Calculated properties

Crystal; Symmetry; System; Method; Remark; Result
rhodium; Fm-3m; Zr substituting for Rh at the (111) coherent twin boundary; PBEsol on r²SCAN geometries; not checked against measurements; "segregation energy (on the site nearest the fault plane, negative if bound) -0.053 eV; segregation energy (on the lowest site near the fault, negative if bound) -0.131 eV"
scandium trialuminide; Pm-3m; Ge substituting for Al at the (111) coherent twin boundary, mirror-type twin boundary; PBEsol on rescaled r²SCAN geometries (VASP); not checked against measurements; segregation energy (on the site nearest the fault plane, negative if bound) -0.078 eV
ruthenium aluminide; Pm-3m; Cu substituting for Al at the unstable stacking fault for [001] slip on the (110) plane; RPBE on r²SCAN geometries; "not checked against measurements; the straight path's top, though a path that relaxes sideways is lower"; "segregation energy (on the site nearest the fault plane, negative if bound) 0.254 eV; segregation energy (on the lowest site near the fault, negative if bound) -0.053 eV"
platinum; Fm-3m; interstitial nitrogen at an intrinsic stacking fault on the (111) plane; r2SCAN; not checked against measurements; segregation energy (on the lowest site in the fault, negative if bound) -0.214 eV